Calculated properties

## near-interface N_O in an a-Al2O3/a-InGa3Zn2O8 stack, site with 2 Ga and 2 Zn neighbors in amorphous InGa3Zn2O8, 2.5 Å away from interface 1
HSE06 results
remark: one site in one model; this method missed its lab check
isotropic 17O hyperfine parameter at the most spin-polarized atom in charge state +2: -46.2 MHz

## missing oxygen atom with 2 added fluorine atoms near the interface of o-HfO2(100) on a-SiO2, in orthorhombic HfO2, 0.3 Å from interface 1
HSE06 results
remark: one site in one model; this method missed its lab check
isotropic 17O hyperfine parameter at the most spin-polarized atom in charge state +1: -47.6 MHz